DFT results

formula & space group & system & theory & remark & result \\
\hline
rhombohedral BiBa₂SbO₆ & - & -1% (0001) biaxial strain & PBEsol & - & softest optical mode frequency at q = 0 (negative if unstable) -43.56 cm^-1; ⟨ε_∞⟩ 5.490; mean long-wavelength refractive index 2.343; refractive index difference n_e − n_o -0.029 \\
GaIn₂TeSe₂ & P3m1, trigonal & - & HISS & - & calculated direct band gap 1.060 eV \\
SeS₂ & C2, monoclinic & +1.5% uniaxial deformation along [010], cell otherwise fixed & rev-vdW-DF2 & doubtful: it relaxed to a cell whose proportions differ from the given one's by over 8% & calculated band-gap energy 1.34 eV \\
Al₄FeMn₃Y₂C₂ & Fmmm, orthorhombic & - & PBEsol & - & near-Fermi-level density of states (DOS, window half-width ≈ 0.4 eV) 0.621 states/eV per atom; electron spin polarization in an energy window around E_F -10.60 %; Hill shear modulus 102.1 GPa; E_Hill 251.1 GPa; maximum zone-centre vibrational frequency of the computational cell 672.5 cm^-1; highest spin magnetic moment among all atomic sites 1.063 μB \\
Cu₃MnAu₈ & C2/m, monoclinic & - & HSE06 & doubtful: the cell and its end members may not have kept one structure & excess enthalpy over a mechanical mixture of I4/mmm Au₂Cu and I4/mmm Au₂Mn 10.98 meV/atom \\
SnHf₂Se₆ & P-3m1, trigonal & +1.5% (0001) biaxial strain & PET-MAD-S 1.6+D3(BJ) (machine-learned potential) & - & energy relative to the unstrained structure 4.640 meV/atom; direction-averaged in-plane stress σ_ip (positive for tension) 1.875 GPa \\
YBa & P-6m2, hexagonal & - & r²SCAN & - & resistivity–mean free path product in the basal plane 15.99 10⁻¹⁶ Ω m²; c-axis resistivity scaling figure of merit (ρ_0λ) 18.63 10⁻¹⁶ Ω m² \\
W₃Mo₂V & P4/mmm, tetragonal & lattice parameters set to VNb₂W₃ values & r²SCAN & - & nearest-neighbor distance averaged over all atoms 2.746 angstrom; ⟨d_NN⟩ (Mo site, 14-fold coordination) 2.941 angstrom \\
InIrFeHf & F-43m, cubic & -2.4% (110) biaxial strain & HSE06 & doubtful & calculated band-gap energy 0.55 eV \\
Ag3InAl6 & P-3m1 & - & HSE06 & doubtful & near-Fermi-level density of states (DOS, window half-width ≈ 0.2 eV) 0.312 states/eV per atom \\
RuLaSrBaO₆ & R3, rhombohedral & +1.5% uniaxial deformation along [11-20] & PBEsol & not the ground state & magnetization M 0.30 Bohr magnetons per atom \\
CoTiSi & P4/nmm, tetragonal & 10 GPa & LDA & - & near-Fermi-level density of states (DOS, window half-width ≈ 0.2 eV) 0.800 states/eV per atom \\
YScCu2Ge2 & P3m1 & - & HSE12s+SOC & - & mean atomic volume 17.8 Å³ per atom \\
Rb2LiSbCl6 & Fm-3m & - & HSE06 & - & ΔE_f -1.58 eV atom⁻¹ \\
MoZrN & P4/nmm, tetragonal & - & HSE06 & - & bulk modulus B 269 GPa \\
InCu₂Sc₃ & P4/mmm, tetragonal & - & r²SCAN & - & a 3.279 angstrom; c 10.47 angstrom; crystallographic density D_x 5.562 g/cm^3; nearest-neighbor distance averaged over all atoms 2.854 angstrom; In–neighbour distance averaged over the 14 closest atoms 3.228 angstrom \\